Calculated properties

At the CHGNet 0.3.0+D3(BJ) (machine-learned potential) level, ordered W0.5Mo0.5Se2 [#187] shows a frequency of the lowest Γ-point optical mode (negative values denote imaginary frequencies) of 16.94 cm^-1.

At the PBE level, KNa2SbCl6 [#83] shows a frequency of the lowest Γ-point optical mode (negative values denote imaginary frequencies) of -117.4 cm^-1.

At the PET-OMat-S (machine-learned potential) level, Ta2MoCN2 [#38] shows a frequency of the lowest Γ-point optical mode (negative values denote imaginary frequencies) of 166.1 cm^-1.

At the Stillinger-Weber (force field) level, ordered ZnSe0.75Te0.25 [#8] shows a frequency of the lowest Γ-point optical mode (negative values denote imaginary frequencies) of 77.54 cm^-1.

At the PET-OMAD-S (machine-learned potential) level, KNbSe2 [P63/mmc] (-3% biaxial strain in the (0001) plane) shows a frequency of the lowest Γ-point optical mode (negative values denote imaginary frequencies) of 40.73 cm^-1.

According to PBE, ordered Hg0.5Zn0.5S [#156] (at p = 3 GPa) has a frequency of the lowest Γ-point optical mode (negative values denote imaginary frequencies) of 67.70 cm^-1.

At the PBE level, oldhamite (calcium monosulfide) ((111) plane strained biaxially by -1.2%) shows a frequency of the lowest Γ-point optical mode (negative values denote imaginary frequencies) of 222.3 cm^-1, a mean high-frequency relative permittivity of 5.026, a mean long-wavelength refractive index of 2.242 and a birefringence (n_e − n_o) of 0.009.

At the MACE-MPA-0 (machine-learned potential) level, Ga5Al2P2As5 [#160] shows a frequency of the lowest Γ-point optical mode (negative values denote imaginary frequencies) of 36.14 cm^-1.

At the PBE level, t-zirconium oxide shows a frequency of the lowest Γ-point optical mode (negative values denote imaginary frequencies) of 72.79 cm^-1.

According to PET-MAD-S 1.6 (machine-learned potential), half-Heusler LiInSn [#216] has a frequency of the lowest Γ-point optical mode (negative values denote imaginary frequencies) of 155.1 cm^-1.

According to PBEsol, Ti6GaAlC2 [P4/mmm] has a frequency of the lowest Γ-point optical mode (negative values denote imaginary frequencies) of 150.1 cm^-1.

According to PBE, InAl2P3 [#25] has a frequency of the lowest Γ-point optical mode (negative values denote imaginary frequencies) of 58.50 cm^-1, a mean high-frequency relative permittivity of 8.982 and a mean long-wavelength refractive index of 2.997.

According to GFN1-xTB (tight binding), Sn6GeSi9 [R3m] has a frequency of the lowest Γ-point optical mode (negative values denote imaginary frequencies) of 17.87 cm^-1.

At the PBEsol level, calcite-type iron(III) borate (remark: not the ground state) shows a frequency of the lowest Γ-point optical mode (negative values denote imaginary frequencies) of 196.1 cm^-1.

At the PBE+U level, a freestanding sheet of CrOI (remark: not the ground state) shows a frequency of the lowest Γ-point optical mode (negative values denote imaginary frequencies) of 31.85 cm^-1.

According to PET-OMAD-S (machine-learned potential), ordered Ge0.125Si0.875 [#38] has a frequency of the lowest Γ-point optical mode (negative values denote imaginary frequencies) of 80.74 cm^-1.